When a nanosheet of InNbS4 is calculated with HSEsol, the computed E_g is 0.7 eV.
When a nanosheet of SnSSe is calculated with DFT-PBE, the electron effective mass m* is 0.35 m_e.
We ran WC on Hf2NbTi2C5 (R3m, rhombohedral) (+1.5% isotropic strain within the (0001) plane) and found that its electronic density of states near the Fermi level (within about 0.2 eV) is 0.234 states/eV per atom.
We ran DFT-PBE on In4GaAl2P7 (R3m) (-3% uniaxial strain along [0001]) and found that its electron effective mass m* is 0.16 m_e.